DFT results

Q: What does MS1 give for cubic NaAc2RuSe6 (Fm-3m) (remark: not the ground state)?
A: The calculated band gap is 0.00 eV.

Q: What does evGW0@r2SCAN give for trigonal ScGe2BiTe5 (P3m1)?
A: The calculated band gap is 0.96 eV.

Task: estimate the vdW-DF3-opt1 result for Ge3Si5 (Fmm2).
Answer: calculated band gap 0.33 eV

Q: What does PBEsol give for infinite-layer LaNiO2 (under 15 GPa)?
A: The calculated band gap is 0.00 eV.

Q: What does vdW-DF give for monoclinic CaS2O5 (C2/c)?
A: The calculated band gap is 3.86 eV.

Q: What does PBEsol+SOC give for A15 Nb3Pt (Pm-3n)?
A: The calculated band gap is 0.00 eV.
Experimentally, it has a band gap of 0 eV (A15, a metal, no gap).

Q: What does HSE06 give for tetragonal SrHgIn3 (I4mm)?
A: The calculated band gap is 0.00 eV.

Q: What does AM05 give for tetragonal ZrMoSi (I4/mmm)?
A: The calculated band gap is 0.00 eV.

Task: estimate the r2SCANh result for rhombohedral SrNiSb2O6 (R3).
Answer: calculated band gap 3.46 eV

Q: What does HISS give for rhombohedral TiTaCo3Cu (R3m)?
A: The calculated band gap is 0.00 eV.

Q: What does HSE06 give for brownmillerite Sr2In2O5 (Ima2)?
A: The calculated band gap is 2.30 eV.

Task: estimate the BLYP result for rhombohedral Mg4Au3Ga (R-3m).
Answer: calculated band gap 0.00 eV

Task: estimate the PBEsol result for tetragonal Ce2Pt4ZnSn3 (P-4m2) (-1.5% (110) biaxial strain).
Answer: calculated band gap 0.00 eV

Task: estimate the HSE12 result for monoclinic Ga4NP2As (Cm) (+3% uniaxial deformation along [001]).
Answer: calculated band gap 0.48 eV

Q: What does HSE06+D3 give for trigonal ZrSnPtS6 (P3m1) (-0.5% (0001) biaxial strain)?
A: The calculated band gap is 1.41 eV.

Task: estimate the HSE06 result for monoclinic In2AlPAs2 (Pm).
Answer: calculated band gap 1.24 eV

Task: estimate the HSE06 result for rhombohedral Sc4CdCu2Zn (R-3m) (+1.5% (0001) biaxial strain).
Answer: calculated band gap 0.00 eV

Q: What does HSE06 give for tetragonal BaCaZrTiO6 (P4mm)?
A: The calculated band gap is 3.08 eV.

Task: estimate the HSE06+D3 result for triclinic CuAs2O6 (P-1) (uniaxially strained by -2.4% along [010], zero transverse strain).
Answer: calculated band gap 3.97 eV

Q: What does HSE06+D3 give for trigonal Bi5SbS4Te5 (P3m1)?
A: The calculated band gap is 0.55 eV.

Task: estimate the DSH+SOC result for γ-TeO2 (P212121) (+2% uniaxial strain along [001]).
Answer: calculated band gap 5.13 eV
In the lab, unstrained TeO2 (α, P41212) shows an optical gap of 3.75 eV.

Task: estimate the r2SCAN+rVV10 result for tetragonal Pd5Ag (P4/mmm).
Answer: calculated band gap 0.00 eV

Task: estimate the r2SCAN+SOC result for rhombohedral Hf2TaMn3 (R-3m).
Answer: calculated band gap 0.00 eV

Q: What does LDA give for triclinic C10H6S2 (P-1) (under 1 GPa)?
A: The calculated band gap is 2.37 eV.

Q: What does HSE06 give for monoclinic Rb2KNaCu2P2 (Pm)?
A: The calculated band gap is 1.60 eV.

Q: What does HSE06 give for rhombohedral SrZrN2 (R-3m)?
A: The calculated band gap is 1.17 eV.

Q: What does HSE06 give for monoclinic Fe2S3N (C2/m) (C2/m ordered phase, 0% dissimilar pairs)?
A: The calculated band gap is 0.00 eV.

Q: What does LDA give for Hf4NbC4 (I4/m) (-3% biaxial strain in the (001) plane, other dimensions held)?
A: The calculated band gap is 0.00 eV.

Q: What does r2SCAN give for orthorhombic Ta3W13 (Amm2) (+1% uniaxial deformation along [010])?
A: The calculated band gap is 0.00 eV.

Task: estimate the r2SCAN result for monoclinic InGaSbAs (Cm) (under 0.5 GPa).
Answer: calculated band gap 0.00 eV

Q: What does WC give for orthorhombic nickel trialuminide (Pmmm) (+1.6% (001) biaxial strain, out-of-plane dimension fixed)?
A: The calculated band gap is 0.00 eV.
Experiment gives unstrained NiAl3 (Pnma) a band gap of 0 eV (metallic, no gap).

Task: estimate the PBEsol result for Al2Ga2BP5 (R3m) (R3m order with 0% unlike pairs).
Answer: calculated band gap 0.70 eV